At the PET-OMat-S (machine-learned potential) level, rhombohedral TaAlW5Mo (No. 160) (remark: without LO-TO splitting) shows a top optical phonon of 304 cm-1.
According to DFT (LDA), hexagonal NaGaS2 (No. 187) has a volume of 22.8 Å³/atom.
According to DFT-PBE, hexagonal Ta2NbN3 (No. 189) (-1.5% isotropic strain within the (0001) plane) has a density of states within about 0.4 eV of the Fermi level of 0.070 states/eV per atom, an energy relative to the unstrained cell of 12.70 meV/atom and a mean in-plane stress, positive in tension of -12.24 GPa.
At the HSE06@PBE level, wurtzite boron monophosphide (-2% isotropic strain within the (0001) plane) shows a calculated band gap of 1.46 eV. Experiment gives unstrained BP (F-43m) a band gap of 2.0 eV (298 K).